DFT results

molybdenum (321) surface with adsorbed CH3, 1.11 nm² cell by rev-vdW-DF2 (remark: the surface itself rearranges) → eΦ at an adsorbate coverage of 12.6 per nm² 4.09 eV, average QTAIM (Bader) charge per adsorbate at 12.6 nm⁻² -0.48 e, eΦ at an adsorbate coverage of 13.5 per nm² 3.95 eV, average QTAIM (Bader) charge per adsorbate at 13.5 nm⁻² -0.48 e
Sn_2/NH-TiN(111) (full NH layer on the next N sites), lowest form found, unreacted with the surface by GGA-PBEsol (remark: the same calculation in r2SCAN+rVV10 missed its lab check; the program warned about an electronic state; an idealized termination) → mean adsorption energy per atom relative to free atoms (positive = exothermic) 2.57 eV
near-interfacial V_O defect with one Cl atom added, a-Al2O3 on a-InGaZnO4, 1.2 Å into the amorphous Al2O3 from interface 1 by r2SCAN meta-GGA (remark: one site in one model; includes a wider rearrangement of the stack; not checked against measurements) → dissociation energy for release of a free Cl atom, defect charge q = +1 in both initial and final states 3.92 eV
non-polar orthorhombic (Pbcn) HfO2 with Ti on 6.25% of the cation sites, clamped to the polar phase's (001) plane at -1% biaxial strain, in its own lowest orientation, one quasi-random Hf30Ti2O64 cell by HSE06 on r2SCAN+rVV10 geometries (remark: not checked against measurements) → theoretical bandgap (counting any defect levels) 5.2 eV
diamond cubic Si, Al–Li complex (Al_Si–Li_i), in its lowest form at each charge by DD-r2SCAN → lowest principal value of the force dipole tensor at defect charge q = 0 (positive when it dilates the crystal) 6.0 eV, intermediate principal elastic dipole component, charge 0 (sign convention: positive = expansive) 6.0 eV, highest principal component of the elastic dipole tensor, P_max (charge state 0, positive for expansion of the host) 7.8 eV
pseudomorphic Os on Rh(111) by RPBE (remark: the same calculation in r2SCAN+rVV10 missed its lab check on wetting) → formation energy per atom of monolayer 1 relative to the unstrained bulk metal (negative = wetting) 0.46 eV, formation energy per atom of monolayer 2 relative to the unstrained bulk metal -0.10 eV, formation energy per atom of monolayer 3 relative to the unstrained bulk metal 0.02 eV, change in surface energy on adding the first monolayer, relative to the bulk metal 1.14 J/m^2, energy released per atom on forming the first monolayer from free gas-phase atoms (positive if exothermic) 7.14 eV, subsurface burial energy of the first monolayer, per atom (negative if burial is favored) -0.43 eV
Rh(SiH3)(CO)3⁺ → CO⁺ + Rh(SiH3)(CO)2 (gas phase) by ωB97M-V//ωB97X-D3(BJ) (remark: not checked against measurements) → 0 K dissociation energy 7.40 eV
amorphous In-Ga-Zn oxide (In:Ga:Zn = 4:2:3), Zn atom (bonded to 4 O at 1.93 to 2.00 Å) (the lower in coupling of 2 such), defect-free, quenched sample 3 by LAK on r2SCAN geometries (remark: such values missed their lab check; a learned potential made the glass) → ⁶⁷Zn quadrupole coupling C_Q (eQV_zz/h) -11.3 MHz
one Ru atom on free-standing monolayer 1H-MoS2 with one S vacancy in the upper face, at 4% biaxial tension by r2SCAN+rVV10 (remark: not checked against measurements; from below, a trap on the path costs more to leave) → out-of-plane diffusion barrier across the sheet from the top side, from the landing site 2.41 eV, bottom-to-top penetration barrier (Eb) from the as-landed adsorbed state 0.67 eV
H loss from Si2H6* to form SiH3SiH2* and H* on the Si-terminated (111) facet of C54-type TiSi2 already bearing 8.8 Br adatoms per nm², 1.36 nm² cell by RPBE//rev-vdW-DF2 (remark: the layer has a lower arrangement that the search missed; the surface itself rearranges; the search may have missed a lower arrangement of the layer; may include a further rebuilding of the surface; the layer is metastable; it binds differently on the clean surface) → transition-state energy relative to that on the clean surface, both referenced to the gas phase 2.08 eV
reaction WO2Cl2* + B* → WO2Cl* + BCl* on the W(110) surface by optB88-vdW//rev-vdW-DF2 (remark: the same calculation in rev-vdW-DF2 missed its lab check; a pose with a barely broken bond is lower) → activation barrier from reactants adsorbed at infinite separation 0.49 eV
a-InGaZnO4 (cooling rate 270 K/ps), O atom (neighbours Ga at 1.81 Å (which has 4 O), In at 2.09 Å (6 O), In at 2.14 Å (6 O)), defect-free, quenched sample 6 by r2SCAN ΔSCF (remark: not checked against measurements; a learned potential made the glass) → O 1s BE shift vs. mean O BE of the defect-free film -0.11 eV